Simulation summary

[transition-state theory on r2SCAN+rVV10] a single Cu adatom on Al(111) with Bi in a quarter of its top layer (remark: not checked against measurements; the adatom is metastable, as it's lower once it enters or rearranges the surface; the adatom is partly embedded, or the surface buckles under it; the added element's arrangement is assumed; the prefactor is assumed, and may be tenfold off): single-path hopping rate in the most favorable direction at 25 °C = 2.3e+06 s⁻¹, single-path hopping rate in the most favorable direction at 100 °C = 5.7e+07 s⁻¹, single-path hopping rate in the most favorable direction at 250 °C = 2.4e+09 s⁻¹, single-path hopping rate in the most favorable direction at 400 °C = 2e+10 s⁻¹